Calculated properties

InAlBP3 (Imm2) by LDA (remark: doubtful: it includes the strain energy of another functional's geometry) -> ΔE_f -0.14 eV atom⁻¹
ZrPtSi (P63mc), (10-10) surface, 14.6 Å film by r²SCAN -> calculated E_g 0.00 eV
SrGaTaO5 (C2/c), (110) surface, 10.4 Å film by N12-SX -> calculated E_g 5.44 eV
RuCo₂Al₃ (P4/mmm), point defect V_Al⁰ (8-fold site), pure-element reservoirs, 24-atom supercell by GGA-PBEsol (remark: doubtful) -> ΔE_f 4.03 eV
Au₃SnP₇ (P2₁/m), point defect Sb_Sn, 1/4 substitution by SCAN+rVV10 (remark: doubtful: it includes the strain energy of another functional's geometry) -> ΔE_sub 0.99 eV
Ba₂TlNbO₆ (R3̄), point defect Tl_Ba⁰, pure-element reservoirs, 30-atom supercell by r²SCAN -> ΔE_f 6.36 eV
Y₂Au₂Pb (P4₂/mnm) by PET-OMat-S (machine-learned potential) -> C44 30.83 GPa, isotropic Poisson ratio (VRH) 0.332, polycrystalline longitudinal elastic wave velocity v_l 3.129 km/s, S-wave velocity of the polycrystalline material 1.569 km/s, Debye temperature derived from elastic moduli 180.7 K
HgZn3S4 (Pmn21), Cu substituting for Zn (site 1 of 2), 1 in 12 by r2SCAN+rVV10 -> total spin moment m_s of the cell 0.938 μ_B, largest on-site spin moment 0.355 μ_B
Hf₅ZrZn₂P₂ (Cm) by GGA-PBEsol -> ρ 10.48 g/cm3, mean nearest-neighbour (NN) spacing 2.547 Å, length of lattice vector a 10.23 Å, b lattice parameter 3.886 Å, lattice constant c 9.381 Å, β (conventional cell) 90.28 deg
Cs2TeCl4Br2 (I4/mmm), (100) surface, 15.1 Å film by v2-sregTM -> electron affinity 3.75 eV
RhAsP (P2₁/c), (110)-oriented surface, 8.0 Å thick film by r²SCAN -> work function Φ 4.72 eV
Nb₅VW₄ (P4/mmm), (101)-oriented surface, 9.4 Å thick film by HSE12 (remark: doubtful: it includes the strain energy of another functional's geometry) -> surface formation energy 3.38 J/m2
SiO2 (P21/c), B substituting for Si (site 3 of 4), 1 in 16 by HSE -> ΔE_sub 4.97 eV
MgZnS₂ (Pna2₁), point defect Se_S (site 2 of 2), 1/16 substitution by GGA-PBEsol -> length of lattice vector a 6.773 Å, b lattice parameter 7.839 Å, lattice constant c 6.348 Å, avg. dopant–NN distance (4 neighbors) 2.491 Å, ΔV/V (per-atom volumes) 0.941 %
P₂S₃ (Pmn2₁), 2D form, thickness of 4 layers by HSE12s -> E_vac − E_VBM 6.73 eV
MoTiTe₄ (P6̄m2), point defect Te_Ti⁰, supercell size: 24 atoms by rev-vdW-DF2 -> density of states N(E) averaged over approximately E_F ± 0.4 eV 0.395 states/eV per atom